Simulation summary

Ge:S (Fd-3m, [S] = 3.4×10²⁰ cm⁻³, 0.781% of Ge sites) (periodic dopants in charge state q = 0, undoped lattice parameters from r2SCAN, w/o SOC, CB edge taken as Ec(L)) was studied in LAK on r2SCAN geometries (remark: not checked against measurements; its carriers are neither clearly free nor bound), where its calculated mean energy of the impurity band in the gap (above the valence band edge) equals 0.66 eV, its calculated bottom of the impurity band in the gap (above the valence band edge) equals 0.15 eV, its calculated top of the impurity band in the gap (above the valence band edge) equals 0.87 eV, its filling of the impurity band in the gap equals 92 %, its share on S of the impurity band in the gap equals 12 % and its share on S's neighbors of the impurity band in the gap equals 37 %. SiGe (F-43m) with Se on 3.12% of the Si sites (7.3×10²⁰ cm⁻³) (ordered alloy, periodic array of neutral dopants, at the undoped r2SCAN lattice, site symmetry -43m, no spin-orbit coupling) was studied in HSE06 on r2SCAN geometries (remark: not checked against measurements; its carriers are neither clearly free nor bound), where its calculated mean energy of the impurity band in the gap (above the valence band edge) equals 0.89 eV, its calculated bottom of the impurity band in the gap (above the valence band edge) equals 0.41 eV, its calculated top of the impurity band in the gap (above the valence band edge) equals 0.97 eV, its filling of the impurity band in the gap equals 100 %, its share on Se of the impurity band in the gap equals 12 % and its share on Se's neighbors of the impurity band in the gap equals 42 %. GaN (P63mc) with Bi on 1.39% of the N sites (6.1×10²⁰ cm⁻³) (periodic array of neutral dopants, at the undoped r2SCAN lattice, no spin-orbit coupling) was studied in r2SCAN (remark: not checked against measurements), where its calculated mean energy of the impurity band in the gap (above the valence band edge) equals 0.93 eV, its calculated bottom of the impurity band in the gap (above the valence band edge) equals 0.82 eV, its calculated top of the impurity band in the gap (above the valence band edge) equals 1.04 eV, its filling of the impurity band in the gap equals 100 %, its share on Bi of the impurity band in the gap equals 33 % and its share on Bi's neighbors of the impurity band in the gap equals 18 %. crystalline Si3Ge (P-4m2) with 7.5×10²⁰ cm⁻³ of Cd impurities at 2.08% Si-site occupancy (ordered alloy, periodic neutral dopants, 2Si+2Ge neighbor site, undoped r2SCAN lattice parameters, site sym. mm2, w/o SOC) was studied in r2SCAN (remark: not checked against measurements; another form is close in energy, and other methods may prefer it; its carriers are neither clearly free nor bound; the valence band edge is ill-defined), where its calculated mean energy of the impurity band in the gap (above the valence band edge) equals 0.14 eV, its calculated bottom of the impurity band in the gap (above the valence band edge) equals -0.07 eV, its calculated top of the impurity band in the gap (above the valence band edge) equals 0.35 eV, its filling of the impurity band in the gap equals 23 %, its share on Cd of the impurity band in the gap equals 13 % and its share on Cd's neighbors of the impurity band in the gap equals 28 %.